DFT results

According to r²SCAN, cadmium tin arsenide (CdSnAs₂) in Ama2, No. 40 has a mean density of states in a window of roughly ±0.4 eV centred on EF of 0.103 states/eV per atom and an E − E(I4̄2d ordering) of 36.99 meV atom⁻¹.

According to LDA, PbGaPt₁₀ in Pmmm, No. 47 has a mean density of states in a window of roughly ±0.4 eV centred on EF of 0.840 states/eV per atom.

According to PBEsol, Hg₂SnPb₃Te₆ in Cmmm, No. 65 has a mean density of states in a window of roughly ±0.4 eV centred on EF of 0.317 states/eV per atom.

According to r²SCAN, In₂Co₂Ir₂FeMn in P4̄m2, No. 115 (P4̄m2-ordered, unlike-pair fraction 33%) has a mean density of states in a window of roughly ±0.4 eV centred on EF of 0.469 states/eV per atom, a near-EF spin polarization of -11.75 %, a largest on-site spin moment of 3.559 Bohr magnetons and a configurational energy relative to the ordered P4̄m2 structure containing 100% unlike pairs of -17.77 meV atom⁻¹.

According to LDA, TaZrSrBaO₆ in P4₂/mmc, No. 131 has a mean density of states in a window of roughly ±0.4 eV centred on EF of 0.191 states/eV per atom.

According to r²SCAN, CoVGe in Pnma, No. 62 (+2% biaxial strain parallel to (100)) has a mean density of states in a window of roughly ±0.4 eV centred on EF of 0.880 states/eV per atom and an average in-plane stress (σxx + σyy)/2 (tensile > 0) of 6.728 GPa.

According to TM, Co₄Pt₇ in P1̄, No. 2 (remark: doubtful: the average over energy may be far from the value at the Fermi level itself, and can even change the other way) has a mean density of states in a window of roughly ±0.4 eV centred on EF of 0.983 states/eV per atom.

At the optB88-vdW level, AuSn2Sb3 in Cm (Imm2 order) shows a mean density of states in a window of roughly ±0.4 eV centred on EF of 0.203 states/eV per atom.

According to r²SCAN, In₂Rh in Fddd, No. 70 has a mean density of states in a window of roughly ±0.4 eV centred on EF of 0.478 states/eV per atom.

At the TASK level, VAl2Fe in Cccm shows a mean density of states in a window of roughly ±0.4 eV centred on EF of 0.571 states/eV per atom, a near-EF spin polarization of 11.10 % and a largest on-site spin moment of 2.781 Bohr magnetons.

According to MS-B86bl, RhNiCo₈Ir₂ in C2, No. 5 has a mean density of states in a window of roughly ±0.4 eV centred on EF of 1.029 states/eV per atom, a near-EF spin polarization of -40.42 % and a largest on-site spin moment of 1.934 Bohr magnetons.

At the r²SCAN level, Co₇Mo₃W₂Ta in R3m, No. 160 shows a mean density of states in a window of roughly ±0.4 eV centred on EF of 1.058 states/eV per atom, a near-EF spin polarization of -23.18 % and a largest on-site spin moment of 1.825 Bohr magnetons.

At the r²SCAN level, Co₆USc₃Ge₂ in P3m1, No. 156 (under biaxial strain of +3% in the (0001) plane, other dimensions fixed) shows a mean density of states in a window of roughly ±0.4 eV centred on EF of 0.969 states/eV per atom, a strain-induced change in total energy of 26.16 meV atom⁻¹ and an average in-plane stress (σxx + σyy)/2 (tensile > 0) of 9.177 GPa.

According to PBEsol, Zn₆AgSc in Cmmm, No. 65 (ordered P4/mmm structure) has a mean density of states in a window of roughly ±0.4 eV centred on EF of 0.306 states/eV per atom.

According to PBEsol, Sn₂CuNi₈Pd in P3m1, No. 156 has a mean density of states in a window of roughly ±0.4 eV centred on EF of 1.226 states/eV per atom.

According to mBEEF, ordered Sc₂Te₀.₂₅Se₀.₇₅ in I4mm, No. 107 has a mean density of states in a window of roughly ±0.4 eV centred on EF of 0.709 states/eV per atom.

According to PBEsol, Ni₁₀Mn in C2/m, No. 12 (uniaxial strain ∥ [010]: +3.6%) has a mean density of states in a window of roughly ±0.4 eV centred on EF of 1.445 states/eV per atom, a near-EF spin polarization of -41.04 %, a largest on-site spin moment of 3.066 Bohr magnetons, a strain-induced change in total energy of 7.366 meV atom⁻¹ and a tension-positive uniaxial stress of 6.433 GPa.

According to r2SCAN+SOC, CdZnCu₂Pt₄Sc₈ in P2/m, No. 10 (-0.8% biaxial strain parallel to (001)) has a mean density of states in a window of roughly ±0.4 eV centred on EF of 0.563 states/eV per atom.

At the r²SCAN level, Al₄CuCoO₈ in F4̄3m, No. 216 shows a mean density of states in a window of roughly ±0.4 eV centred on EF of 0.404 states/eV per atom, a near-EF spin polarization of -97.92 % and a largest on-site spin moment of 2.635 Bohr magnetons.

According to r²SCAN, silver aluminium selenide (AgAlSe₂) in Amm2, No. 38 has a mean density of states in a window of roughly ±0.4 eV centred on EF of 0.132 states/eV per atom and an E − E(I4̄2d ordering) of 154.7 meV atom⁻¹.

At the HSE06 level, CuCo₂NbTi in P4₂/mnm, No. 136 shows a mean density of states in a window of roughly ±0.4 eV centred on EF of 0.547 states/eV per atom.

At the PBEsol level, Al₃Ni₂Cr in P4/mmm, No. 123 (-2% biaxial strain parallel to (001)) (remark: not the ground state) shows a mean density of states in a window of roughly ±0.4 eV centred on EF of 0.645 states/eV per atom, a largest on-site spin moment of 1.572 Bohr magnetons, a strain-induced change in total energy of 2.963 meV atom⁻¹ and an average in-plane stress (σxx + σyy)/2 (tensile > 0) of -2.155 GPa.

According to optB86b-vdW, monoclinic Nb₆C₅ has a mean density of states in a window of roughly ±0.4 eV centred on EF of 0.350 states/eV per atom.

At the rMS-RPBEl level, In₂Sn₂Te₅ in P3m1, No. 156 (P3m1-ordered, unlike-pair fraction 36%) shows a mean density of states in a window of roughly ±0.4 eV centred on EF of 0.328 states/eV per atom.